Calculated properties

r2SCAN gives D022 VAl3 (+4.5% shear, axes [100] and [001]) a minimum optical phonon frequency ω_min at the Γ point (imaginary modes negative) of 227.2 cm⁻¹.
PET-OMAD-S (machine-learned potential) predicts that hexagonal TiIrPt (space group #194) has a minimum optical phonon frequency ω_min at the Γ point (imaginary modes negative) of 86.56 cm⁻¹.